Simulation summary

Task: estimate the harmonic transition-state theory on optB88-vdW//rev-vdW-DF2 result for the reaction Ir(acac)3* → Ir(CH3C(O)CC(CH3)O)(acac)2* + H* on Ir(111) precovered with 5.0 O per nm² (1.61 nm² cell, acac: acetylacetonate) (remark: the same calculation in rev-vdW-DF2 missed its lab check on clean surfaces' barriers; may be too fast, as any rise to the separated fragments isn't counted).
Answer: 200 °C forward rate constant, log10(k/s⁻¹) 5.1, 300 °C forward rate constant, log10(k/s⁻¹) 6.5 and 400 °C forward rate constant, log10(k/s⁻¹) 7.5

Q: What does r²SCAN give for an O atom (neighbours Ga at 1.82 Å (which has 4 O), Zn at 1.89 Å (3 O), In at 2.23 Å (6 O); 2.67 Å from the defect) at an O vacancy (charge 0; the missing O was bonded to 1 Ga and 2 Zn; nearest metals Zn at 1.5 Å, Ga at 1.7 Å, Zn at 1.9 Å, Zn at 3.2 Å and Zn at 3.5 Å) in melt-quenched amorphous InGaZnO4 (quench rate 3 K/ps) (remark: such values missed their lab check; a learned potential made the glass)?
A: The NQCC C_Q for ¹⁷O is 5.06 MHz and the asymmetry η_Q of the quadrupole coupling tensor is 0.54.

Q: What does RPBE ΔSCF on r2SCAN+rVV10 geometries give for a Hf atom (in Cl3Hf; bonded to 3 Cl, and to O and Ru of the surface) of the adsorbed product of the step HfCl4 → HfCl3* + Cl* on O-precovered Ru(0001) (0.25 ML, hcp sites, 2×2) (coverage 0.99 per nm²) (remark: its lab check passed, but had no case like this; its calibration, in a metal, may not carry over; the product may have lower forms; less sure for a transition metal in a compound)?
A: The BE(Hf 4f7/2) relative to the Fermi edge with single-line experimental calibration is 15.49 eV.

Task: estimate the LAK on r2SCAN geometries result for an H atom (of a hydroxyl; nearest O at 1.040 and 1.45 Å; its O has Zn at 1.96 Å (which has 4 O), Zn at 2.03 Å (5 O), In at 2.25 Å (5 O)) at an O vacancy holding two H (charge +2; as one H on metal and a hydroxyl; the missing O was bonded to 1 In and 3 Zn; nearest metals Zn at 1.8 Å, In at 2.0 Å, Zn at 2.4 Å, Zn at 2.4 Å and In at 3.6 Å) in amorphous mixed oxide of indium, gallium and zinc in the atomic proportions 5:1:6 (remark: such values missed their lab check, which had only other elements; a learned potential made the glass; includes a lasting rearrangement of the glass).
Answer: quadrupolar coupling C_Q(²H) 0.106 MHz and asymmetry η_Q of the quadrupole coupling tensor 0.08

Task: estimate the rev-vdW-DF2//r2SCAN+rVV10 result for the reaction Ru(tmm)(CO)3 → Ru(tmm)(CO)2* + CO* (Ru(tmm)(CO)3 = tricarbonyl(trimethylenemethane)ruthenium) at a full inhibitor layer of pyridine (bound by pyridine → C5H4N* + H*; 3.8 per nm²) on clean C54-TiSi2(001) (1.57 nm² cell) (remark: not checked against measurements; the slab has a lower form).
Answer: reaction energy from the separated reactants to the adsorbed products -0.20 eV

Task: estimate the LAK on r2SCAN geometries result for an O atom (bonded to 1 In, 1 Ga and 2 Zn at 1.88 to 2.17 Å) in amorphous mixed oxide of indium, gallium and zinc in the atomic proportions 2:1:3 (defect-free, quenched sample 2) (remark: such values missed their lab check; a learned potential made the glass).
Answer: NQCC C_Q for ¹⁷O -3.89 MHz

Q: What does rev-vdW-DF2 give for the SiH2OC(CH3)(CHC(CH3)(O)) surface species on Cu(111) (remark: this method missed its lab check)?
A: The formation energy (gas-phase reference states: CH4, H2O, SiH4, H2) is 4.10 eV.

Q: What does r2SCAN-D4/SMD//B3LYP-D4 give for Si-Si bond oxidation in an aqueous medium with HO2⁻ as the oxidant (silicon represented by a SiH2(OH)-SiH2OH cluster) (3 further explicit waters, etchant at 1 mol/L, multistep oxidation) (remark: this method missed its lab check)?
A: The ΔG‡ at 25 °C (maximum rise in G from the reactants or any prior minimum) is 30.7 kJ mol⁻¹ and the log10 of the Eyring rate constant per bond (s⁻¹) at 25 °C and 1 M etchant is 7.4.

Task: estimate the a mean-field microkinetic model on optB88-vdW//rev-vdW-DF2 (worse than guessing on published processes) result for thermal ALD of NiAl on Al/Ni-terminated NiAl(110) from Ni(EtCp)2, then Al(CH3)3 (doses: 10 Pa for 2 s then 100 Pa for 10 s, with 5 s purges) (remark: this model missed its lab check; growth from the precursor alone may be false; the model has no sink for the precursor's carbon, so any that stays limits growth; no growth of NiAl, with solid C favoured; that may be false, as this functional puts deposition too far uphill; the precursor alone deposits more if its residues can form a compound; not yet steady).
Answer: net Al deposition per ALD cycle at 400 °C 0.25 atoms/nm² and net Ni deposition per ALD cycle at 400 °C 0.00 atoms/nm²

Task: estimate the r2SCAN+rVV10 result for H2Se adsorbed on the bare (110) facet of W (coverage 0.88 per nm², reacted: split into Se (on W) and 2 × H (on W), 2 Se-H bonds opened) (remark: this method missed its lab check; other products may be lower).
Answer: reaction energy for chemisorption from the gas, with reaction at the surface (negative = exothermic) -5.45 eV

Q: What does scalar-relativistic r2SCAN give for a single gas-phase pair of neutral Ni and Zn atoms (lowest electronic state found, positive if the Zn end is positive)?
A: The dipole moment at a separation of 0.25 Å is -1.91 D, the dipole moment at a separation of 0.3 Å is -0.43 D, the dipole moment at a separation of 0.35 Å is 0.57 D, the dipole moment at a separation of 0.4 Å is -0.22 D, the dipole moment at a separation of 0.45 Å is -0.23 D and the dipole moment at a separation of 0.5 Å is -0.18 D.

Task: estimate the ωB97M-V//ωB97X-D3(BJ) result for the gas-phase oxidative addition of H2O to Rh(Me-amd)(CO) to give RhH(Me-amd)(OH)(CO) (Me-amd: N,N'-dimethylacetamidinate) (remark: this method missed its lab check on transition metals' reaction enthalpies).
Answer: Δ_rH(298 K) -27.8 kJ mol⁻¹, Gibbs free energy of reaction at 100 °C and 1 bar 29.1 kJ mol⁻¹, Gibbs free energy of reaction at 200 °C and 1 bar 44.4 kJ mol⁻¹, Gibbs free energy of reaction at 300 °C and 1 bar 59.5 kJ mol⁻¹ and Gibbs free energy of reaction at 400 °C and 1 bar 74.3 kJ mol⁻¹